Calculated properties

OH-terminated amorphous SiO2 (4.1 OH nm⁻²), surface Si atom (bonded to 4 O, and to C of the adsorbate; 1.4 Å below the adsorbate-free surface's top heavy atom) beside intact adsorbed 1,3-dimethylimidazol-2-ylidene, coverage 0.69 × 10¹⁴ cm⁻² by r²SCAN on r²SCAN+rVV10 geometries (remark: one small patch, and a learned potential made the glass; the surface is metastable, as it has a lower form; at best metastable, as a reacted form is lower) => net Bader charge of the silicon atom in the ground state 3.20 e, final-state partial charge on Si from Bader analysis, including the charge of the core hole 3.21 e
bare Si(100) p(2×2) surface with tilted dimers, surface Si atom (bonded to 3 Si, and to C of the adsorbate; 0.4 Å below the adsorbate-free surface's top heavy atom) beside intact adsorbed acetic acid, coverage 0.85 × 10¹⁴ cm⁻² by r²SCAN on r²SCAN+rVV10 geometries => net Bader charge of the silicon atom in the ground state 0.52 e, final-state partial charge on Si from Bader analysis, including the charge of the core hole -0.95 e